Computed values

Q: What does HSE06 on r²SCAN geometries give for an In atom (neighbours O at 2.07, 2.08, 2.12, 2.17 and 2.22 Å; nearest metal Ga at 2.84 Å; 5.06 Å from the defect) at an O vacancy (charge +1; the missing O was bonded to 1 In and 2 Ga; nearest metals In at 1.7 Å, Ga at 1.8 Å, Ga at 2.3 Å, Ga at 3.2 Å and Ga at 3.6 Å) in low-density amorphous InGaZnO4 (4.75 g/cm³) (remark: not checked against measurements; a learned potential made the glass; this method's Ga and In couplings were 30 to 70% too small in two measured radicals; the isotropic part lacks core polarization; this form is never the stable one in HSE06)?
A: The ¹¹⁵In isotropic hyperfine coupling constant is 273 MHz, the principal value of A(¹¹⁵In) with the smallest magnitude is 267 MHz, the ¹¹⁵In A-tensor principal value (middle by absolute value) is 267 MHz and the principal value of A(¹¹⁵In) with the largest magnitude is 287 MHz.